Simulation summary

cubic Ag (Fm-3m), freestanding 1.9-nm-thick (111)-oriented thin film, 8-atomic-layer-thick film / RPBE on rescaled r2SCAN geometries (remark: not checked against measurements) / energy per atom relative to the bulk crystal at 0 K 0.066 eV/atom / surface excess energy based on nominal area at 0 K 0.55 J/m²
cubic RuAl (Pm-3m), freestanding [110]-oriented nanowire, 0.8 nm in diameter,, 16 atoms per unit cell, composition Al8Ru8 / r2SCAN (remark: not checked against measurements; magnetic here, unlike the bulk, perhaps spuriously) / energy per atom relative to the bulk crystal at 0 K 1.155 eV/atom / surface excess energy based on nominal area at 0 K 2.79 J/m²
cubic IrAl (Pm-3m), freestanding 2.96-nm-thick (110)-oriented thin film, 14-atomic-layer-thick film / PBEsol on rescaled r2SCAN geometries (remark: not checked against measurements) / energy per atom relative to the bulk crystal at 0 K 0.114 eV/atom / surface excess energy based on nominal area at 0 K 2.02 J/m²
CoAl (Pm-3m), free-standing 1.8 nm thick (110) film, 9 atomic layers / RPBE on rescaled PBEsol geometries (remark: not checked against measurements) / energy per atom relative to the bulk crystal at 0 K 0.159 eV/atom / surface excess energy based on nominal area at 0 K 1.96 J/m²